Calculated properties

r2SCAN meta-GGA predicts that SrAlSi (No. 129) (in the CaAlSi lattice) has a basal-plane resistivity due to electron-phonon scattering at 300 K of 27.47 μΩ-cm, a 300 K lattice-scattering resistivity along c of 60.68 μΩ-cm, an electron-phonon mass enhancement parameter λ of 0.503 and an electron mean free path at 300 K of 4.734 nm.

r2SCAN meta-GGA predicts that Sc6Sn2N (No. 164) has a basal-plane resistivity due to electron-phonon scattering at 300 K of 77.86 μΩ-cm, a 300 K lattice-scattering resistivity along c of 103.2 μΩ-cm, an electron-phonon mass enhancement parameter λ of 0.476 and an electron mean free path at 300 K of 2.268 nm.

r2SCAN meta-GGA predicts that TaNiSi (No. 216) (+1% (001) biaxial strain) (remark: doubtful) has a basal-plane resistivity due to electron-phonon scattering at 300 K of 73.03 μΩ-cm, a 300 K lattice-scattering resistivity along c of 69.66 μΩ-cm, an electron-phonon mass enhancement parameter λ of 1.175 and an electron mean free path at 300 K of 1.482 nm.

r2SCAN meta-GGA predicts that TiNbCu3Al3 (P4mm) has a basal-plane resistivity due to electron-phonon scattering at 300 K of 60.60 μΩ-cm, a 300 K lattice-scattering resistivity along c of 80.29 μΩ-cm, an electron-phonon mass enhancement parameter λ of 0.658 and an electron mean free path at 300 K of 2.623 nm.

r2SCAN meta-GGA predicts that BaCaCuGa (R3m) has a basal-plane resistivity due to electron-phonon scattering at 300 K of 56.16 μΩ-cm, a 300 K lattice-scattering resistivity along c of 76.36 μΩ-cm, an electron-phonon mass enhancement parameter λ of 0.414 and an electron mean free path at 300 K of 5.500 nm.

DFT (PBEsol) gives Zr4CdSiC2 (No. 187) (in the Zr4InSiC2 lattice) a basal-plane resistivity due to electron-phonon scattering at 300 K of 36.02 μΩ-cm, a 300 K lattice-scattering resistivity along c of 245.0 μΩ-cm, an electron-phonon mass enhancement parameter λ of 0.645 and an electron mean free path at 300 K of 4.088 nm.

DFT (PBEsol) predicts that Ti3V3C4Si2 (P3m1) (on the lattice of Ti3Ta3C4Si2) has a basal-plane resistivity due to electron-phonon scattering at 300 K of 28.72 μΩ-cm, a 300 K lattice-scattering resistivity along c of 77.38 μΩ-cm, an electron-phonon mass enhancement parameter λ of 0.516 and an electron mean free path at 300 K of 5.072 nm.

DFT (PBEsol) gives Ti4SeS (P-6m2) (on the lattice of Hf4SeS) (remark: doubtful) a basal-plane resistivity due to electron-phonon scattering at 300 K of 110.3 μΩ-cm, a 300 K lattice-scattering resistivity along c of 528.7 μΩ-cm, an electron-phonon mass enhancement parameter λ of 0.345 and an electron mean free path at 300 K of 2.048 nm.

DFT (PBEsol) predicts that B11 AgTi (No. 129) has a basal-plane resistivity due to electron-phonon scattering at 300 K of 10.17 μΩ-cm, a 300 K lattice-scattering resistivity along c of 16.83 μΩ-cm, an electron-phonon mass enhancement parameter λ of 0.192 and an electron mean free path at 300 K of 16.79 nm.

When unstrained Rh (Fm-3m) is measured, the resistivity is 4.33 μΩ cm (273 K) and the electron–phonon coupling constant is 0.27 (empirical, from tunnelling, Tc and specific heat). When unstrained Rh (fcc, Fm-3m) is measured, the resistivity is 4.51 μΩ cm (293 K). DFT (PBEsol) predicts that Rh (P63/mmc) (+1% biaxial strain in the (0001) plane) has a basal-plane resistivity due to electron-phonon scattering at 300 K of 8.171 μΩ-cm, a 300 K lattice-scattering resistivity along c of 7.503 μΩ-cm, an electron-phonon mass enhancement parameter λ of 0.426 and an electron mean free path at 300 K of 5.692 nm.

r2SCAN meta-GGA gives Mg2ScCu (No. 139) a basal-plane resistivity due to electron-phonon scattering at 300 K of 20.18 μΩ-cm, a 300 K lattice-scattering resistivity along c of 20.78 μΩ-cm, an electron-phonon mass enhancement parameter λ of 0.395 and an electron mean free path at 300 K of 6.231 nm.

r2SCAN meta-GGA gives SrAuCuGe2 (No. 119) a basal-plane resistivity due to electron-phonon scattering at 300 K of 23.03 μΩ-cm, a 300 K lattice-scattering resistivity along c of 11.55 μΩ-cm, an electron-phonon mass enhancement parameter λ of 0.489 and an electron mean free path at 300 K of 8.268 nm.

DFT (PBEsol) predicts that Nb3Ti3Ge2Si (No. 189) (remark: doubtful) has a basal-plane resistivity due to electron-phonon scattering at 300 K of 98.94 μΩ-cm, a 300 K lattice-scattering resistivity along c of 146.8 μΩ-cm, an electron-phonon mass enhancement parameter λ of 0.388 and an electron mean free path at 300 K of 2.647 nm.

r2SCAN meta-GGA predicts that Sc4Zn3Mg (R-3m) has a basal-plane resistivity due to electron-phonon scattering at 300 K of 34.41 μΩ-cm, a 300 K lattice-scattering resistivity along c of 32.45 μΩ-cm, an electron-phonon mass enhancement parameter λ of 0.290 and an electron mean free path at 300 K of 5.137 nm.

r2SCAN meta-GGA predicts that SrLaSi4 (No. 119) has a basal-plane resistivity due to electron-phonon scattering at 300 K of 21.69 μΩ-cm, a 300 K lattice-scattering resistivity along c of 66.23 μΩ-cm, an electron-phonon mass enhancement parameter λ of 0.423 and an electron mean free path at 300 K of 8.196 nm.

DFT (PBEsol) gives La4Ag2O (No. 139) (remark: doubtful) a basal-plane resistivity due to electron-phonon scattering at 300 K of 53.45 μΩ-cm, a 300 K lattice-scattering resistivity along c of 180.5 μΩ-cm, an electron-phonon mass enhancement parameter λ of 0.509 and an electron mean free path at 300 K of 3.566 nm.